Computed values

- single Mo atom on freestanding pristine monolayer GaS: RPBE on r2SCAN+rVV10 geometries (remark: not checked against measurements; the top is a crossing of two electronic states; a trap on the path costs more to leave; the highest hop lies on one face, not in the crossing; assumes that the spin changes freely) Eb for penetration through the sheet, from the landing site 0.34 eV
- bare bixbyite Sc2O3(111), reaction Sc(HCOO)2* + HCOOH(g) → Sc(HCOO)3* + H* (on O) at a top Sc atom (originally bonded to 5 O), 1.67 nm² cell: HSE06-D3(BJ)//r2SCAN+rVV10 (remark: not checked against measurements; a state may be metastable; the last uptake includes an O atom's return to its site) reaction energy of ligand uptake -1.82 eV
- amorphous Al2O3 with 7.2 OH per 100 Å² of surface, MoCl5 adsorbed on a full inhibitor layer of trichloro(propyl)silane (bound by Si(nPr)Cl3 + H* → SiC3H7Cl2* + HCl; 2.7 per nm²), in-plane cell area 1.11 nm², pressure of the gas 10 Pa: transition-state theory on optB88-vdW//r2SCAN+rVV10 (remark: not checked against measurements; one patch of a glass that a learned potential made; the slab has a lower form; with estimated vibrations) log10(equilibrium coverage) of the molecularly adsorbed species at 400 °C, as a fraction of sites and with reactions neglected -5.5
- two-atom system of uncharged Tc and Au in free space, collision treated classically, repulsive wall only, lowest state found, as a function of relative translational energy: scalar-relativistic PBE0 (remark: not checked against measurements) transport cross section at 100 eV 5.18 Å², transport cross section at 300 eV 3.42 Å², transport cross section at 1000 eV 2.03 Å², transport cross section at 3000 eV 1.14 Å²
- surface reaction MoO(HCl)(NH)Cl2(ads) → MoO(NH)Cl2(ads) + HCl(ads) on Mo/N-terminated β-Mo2N(001): harmonic transition-state theory on rev-vdW-DF2 (remark: this method missed its lab check on barriers; a lower minimum than the products' lies just after the saddle; only an estimate, as no saddle converged) log10 of the reverse reaction rate per site in s⁻¹ at unit coverages and 300 °C 9.8
- zinc-blende CSi, Pt_C center, q = +1, 1 unpaired spin: DFT-HSE06 (remark: from a small supercell, whose images affect the defect strongly) on-site force constant of Pt along the softest direction 20.7 eV/Å², on-site IFC of Pt (intermediate axis) 20.7 eV/Å², maximum principal value of the onsite force-constant tensor Φii of the platinum atom 25.6 eV/Å²
- (101)-oriented α-cristobalite SiO2 with a single-silanol surface concentration of 4.9 × 10¹⁴ cm⁻², surface O atom (bonded to Si, and to Hf of the adsorbate; 0.4 Å below the adsorbate-free surface's top heavy atom) beside the adsorbed product of the step O-Hf(C5H5)(NMe2)2* + NH3 → O-Hf(C5H5)(NH2)(NMe2)* + HNMe2 (earlier: HfCp(NMe2)3 binds at O-H and loses NMe2 as HNMe2), adsorbate coverage of 0.61 per nm²: HSE06 ΔSCF on r2SCAN+rVV10 geometries (remark: its lab check passed, but had no case like this; the product may have lower forms) O 1s binding energy (referenced to the vacuum level of the adsorbate-free surface, calibrated to one measured line) 536.72 eV, oxygen 1s core-electron binding energy shift (ΔCEBE) from the same level in the substrate -1.24 eV
- the gas-phase dissociation SiF(NH2)2⁺ → Si(NH2)2⁺ + F: ωB97M-V//ωB97X-D3(BJ) (remark: not checked against measurements) fragmentation energy at 0 K 6.47 eV